The reaction Ge-Se + H2S → Ge-SH + H-Se of one molecule with one Ge-Se bond in amorphous GeSe2 (at one 2.39 Å bond picked as typical, with the attacked Ge bonded to 4 Se, and the leaving Se to 2 Ge at an angle of 80° to the bond) was studied in rev-vdW-DF2 on r²SCAN+rVV10 geometries (remark: the same calculation in r2SCAN+rVV10 missed its lab check on reaction energies; a learned potential made the glass), where its reaction energy relative to the gas-phase molecule and the pristine glass (negative = exothermic) equals 0.32 eV. dissociation of adsorbed CO into adsorbed C and O atoms on the Al/Ru-terminated RuAl(110) surface was studied in rev-vdW-DF2 (remark: not checked against measurements), where its ΔrE for separately adsorbed species equals -0.01 eV. Within RPBE//rev-vdW-DF2, CHC(O)CC(O)O* dissociation to CHC(O)CCO* + O* at the (100) surface of iridium (remark: not checked against measurements) is found to have a ΔrE for separately adsorbed species of 0.32 eV. Within r²SCAN+rVV10, the reaction PHC(CH3)3* → PC(CH3)3* + H* (decomposition of an adsorbed fragment; the group's H moves to a surface Ge atom that is three or more bonds from its site, and its P atom bonds to a surface Si atom that is two bonds from its site) at the two atoms of one dimer (Si-PHC(CH3)3 and Si-H) on otherwise clean Si0.5Ge0.5(001)-2×1, strained to the lattice of Si (−2.0%) (2.36 nm² cell) (remark: not checked against measurements; one random arrangement of the alloy) is found to have an energy of the products relative to the reactants of -0.15 eV and a ΔE_rxn, product at the best site found of -0.42 eV. Within r²SCAN+rVV10//rev-vdW-DF2, CCCHCO(ads) → CHCC(ads) + CO(ads) on Rh(100) (remark: not checked against measurements) is found to have a ΔrE for separately adsorbed species of -0.46 eV. Within r²SCAN+rVV10//rev-vdW-DF2, the bond-breaking step CH3OH* → CH3O* + H* on oxygen-precovered molybdenum (110), 8.0 O nm⁻² (1.12 nm² surface supercell) (remark: not checked against measurements) is found to have a ΔrE for separately adsorbed species of -1.34 eV. the reaction CH2NH2* → CH2NH* + H* on Si/Ti-terminated Ti5Si3(0001) was studied in rev-vdW-DF2 (remark: not checked against measurements; the program warned about an electronic state), where its ΔrE for separately adsorbed species equals -0.93 eV. Within optB88-vdW//rev-vdW-DF2, bromine transfer from adsorbed SiBrN(CH3)2 to the Si-terminated HfSi(210) surface (b < c < a setting) to form adsorbed SiN(CH3)2 (remark: not checked against measurements) is found to have a ΔrE for separately adsorbed species of -0.33 eV. Within RPBE//rev-vdW-DF2, the reaction SiH3Cl* → SiH2Cl* + H* on Si-terminated PtSi(011) (axes b < a < c) precovered with 5.1 F per nm² (1.58 nm² cell) (remark: not checked against measurements; the surface itself rearranges; the layer rearranges into a higher form than its reference, and a lower one may exist; the products may have a lower form, or attract) is found to have a ΔrE for separately adsorbed species of 0.91 eV. the elementary step Al(C2H5)3Cl* → Al(C2H5)3* + Cl* on the Al/Cu-terminated θ-CuAl2(101) surface was studied in RPBE//rev-vdW-DF2 (remark: this method puts whole depositions too far uphill), where its ΔrE for separately adsorbed species equals -0.14 eV. the surface step Al(C2H5)3I* + Cu* → Al(C2H5)2I* + Cu(C2H5)* on the Al/Cu-terminated (001) surface of η2-CuAl, indexed with axes b < c < a was studied in optB88-vdW//rev-vdW-DF2 (remark: this method puts whole depositions too far uphill), where its ΔrE for separately adsorbed species equals -0.71 eV. the reaction ZrCpCl* → ZrCl* + (Cp)* on Al-terminated D023-ZrAl3(110) was studied in rev-vdW-DF2 (remark: this method puts whole depositions too far uphill), where its ΔrE for separately adsorbed species equals 1.12 eV. Within optB88-vdW//rev-vdW-DF2, the reaction AlH(EtCp)* → Al(EtCp)* + H* on Al-terminated Ni2Al3(10-11) (remark: this method puts whole depositions too far uphill) is found to have a ΔrE for separately adsorbed species of -0.22 eV. Within r²SCAN+rVV10, the etch step (*Si)(*SiH)2Si• + SF4(g) → (*Si)(*SiH)2SiF + SF3(g) (the dangling bond taking F from SF4) on Si(110), with one H on each top Si atom (1.25 nm² cell) (remark: not checked against measurements; a structure isn't fully relaxed) is found to have an overall reaction energy (isolated reactants to isolated products) of -1.73 eV and a desorption energy E_des of the volatile product of 0.21 eV. The reaction O-H* + O-Mg(OH)* → (O)2Mg* + H2O (condensation; following O-H* + MgCp2 → O-Mg(C5H5)* + CpH and then O-Mg(C5H5)* + H2O → O-Mg(OH)* + CpH; the grafted Mg is bonded to one O and two OH of the surface) on hydroxylated MgO(111), with 13.1 bridging OH per nm² (0.91 nm² surface cell) was studied in rev-vdW-DF2//r²SCAN+rVV10 (remark: not checked against measurements; other bonds change too), where its reaction energy to the separated products equals 2.19 eV. the elementary step CH2CCHC(CH2)O* + * → CH2C(O)CHCCH* + H* on NiAl(100) with Al termination was studied in optB88-vdW//rev-vdW-DF2 (remark: not checked against measurements), where its ΔrE for separately adsorbed species equals -0.38 eV. the reaction HCHO* → CH2* + O* on Ru(0001) precovered with 1.3 cod per nm² (1.59 nm² cell, cod: 1,5-cyclooctadiene) was studied in RPBE//rev-vdW-DF2 (remark: not checked against measurements), where its ΔrE for separately adsorbed species equals -0.89 eV. SiH3CH3* → SiH2CH3* + H* on Ni/Si-terminated NiSi(111) with 1.3 iPr-amd per nm² (1.54 nm² cell, iPr-amd: N,N'-diisopropylacetamidinate) was studied in RPBE//rev-vdW-DF2 (remark: not checked against measurements; an adsorbed state may be short-lived), where its ΔrE for separately adsorbed species equals -0.67 eV.